Simulation summary

Compound	System	Functional	Remark	Solute-induced change in the work of separation per solute atom in the Rice-Wang model, lowest-energy site on either fracture surface (negative = embrittling) [eV]	Change in ideal work of separation per area, solute in its most stable free-surface site on either side [J m⁻²]	Surface binding energy of the solute with respect to a substitutional site in bulk RuAl, most stable site on either fracture surface, negative for binding [eV]
substitutional W at the Ru site of the Σ5 (310)[001] symmetric tilt grain boundary in CsCl-type RuAl	one impurity atom per 0.84 nm²	r²SCAN	not checked against measurements	-0.15	-0.03	-1.32